{"formula": "ZrICl", "sg": "No. 2", "xc": "DFT-LDA", "remark": "doubtful: it includes the strain energy of another functional's geometry", "formation energy from the elements [eV/atom]": -1.68}
{"formula": "Ca2ScPd4Ge3", "sg": "P-4m2", "xc": "HSE06 hybrid DFT", "lowest optical phonon frequency at Γ (imaginary shown as negative) [cm-1]": 49.80}
{"formula": "Hg2Mg3SeTe4", "sg": "No. 160", "case": "in the unit cell of Cd3Hg2SeTe4", "xc": "GGA-PBEsol", "direction-averaged hole mass mh (harmonic mean) [m₀]": 0.132}
{"formula": "AlNi6Te2", "sg": "No. 107", "case": "uniaxial ε_[001] = +3%, ε⊥ = 0", "xc": "r2SCAN meta-GGA", "DOS near EF (about ±0.2 eV) [states/eV per atom]": 0.582, "strain energy per atom [meV/atom]": 5.657, "uniaxial tensile stress (negative in compression) [GPa]": 4.308}